Computed values

## Au<sub>3</sub>VS<sub>3</sub>Se (space group #160)
r²SCAN results
calculated E<sub>g</sub>^dir: 0.905 eV

## ZnGa<sub>6</sub>SnN<sub>8</sub> (space group #111), cell parameters taken from ZnAl<sub>6</sub>SnN<sub>8</sub>
HISS results
calculated E<sub>g</sub>: 3.23 eV